{"compound": "rhombohedral Al2(CN2)3", "space_group": "R-3c, rhombohedral", "method": "r2SCAN", "ε_∞ (r2SCAN)": 3.59}
{"compound": "orthorhombic YScSe3", "space_group": "Pnma, orthorhombic", "method": "r2SCAN", "ε_∞ (r2SCAN)": 8.55}
{"compound": "chalcopyrite MgSiAs2", "space_group": "I-42d, tetragonal", "method": "r2SCAN", "ε_∞ (r2SCAN)": 8.69}
{"compound": "rhombohedral Mg2GaSbO6", "space_group": "R3, rhombohedral", "method": "r2SCAN", "ε_∞ (r2SCAN)": 3.45}